According to PBEsol, Mo1 O12 W3 [P4mm] has a lattice parameter along the a axis of 7.525 angstrom, a cell length c of 3.937 angstrom, a density of 6.252 g cm⁻³ and an average nearest-neighbour interatomic distance of 1.826 angstrom.

At the PBEsol level, Ga2 In1 N4 Sc1 [P3m1] (+0.5% strain applied along the [0001] axis) (remark: doubtful) shows an ε_s of 12.3.